Calculated properties

CdHNaO2 in Cmcm; an optimally tuned hybrid (PBE-based, with a spin-orbit correction); computed excess of the least direct gap over the band gap, by the optimally tuned hybrid 1.27 eV
CsHS in I4/m; r2SCAN+rVV10; computed band gap 3.81 eV
AgK3O in Pm-3m; r2SCAN+rVV10; net magnetic moment 0.00 μB per atom
CsF2NbO2 in P31m; r2SCAN meta-GGA; formation energy -3.14 eV per atom
Cl6Li3Tl in C2/m; r2SCAN+rVV10; density 3.43 g/cm³; energy above competing phases 24 meV/atom; cohesive energy 3.14 eV/atom
GaGe2Tm2 in P4/mbm; PBEsol, Reuss's bound at 300 K; Reuss bulk modulus at 300 K by PBEsol 75 GPa
FeLa2N3 in Immm; r2SCAN meta-GGA; mean electron effective mass 0.49 electron masses
CaPd5 in P6/mmm; phonons alone in r2SCAN, at 300 K; mean free path of electrons at 300 K in r2SCAN 6.1 nm
Bi2Ca3La in I4mm; r2SCAN+rVV10; volume 32.9 Å³ per atom
B2CTiZr in R3m; r2SCAN meta-GGA; volume 10.3 Å³ per atom
H3LiS2 in C2/m; rev-vdW-DF2; net magnetic moment 0.00 μB per atom
CaIn2Ni in Cmcm; r2SCAN, from the optical spectrum; plasma energy of the free electrons 4.64 eV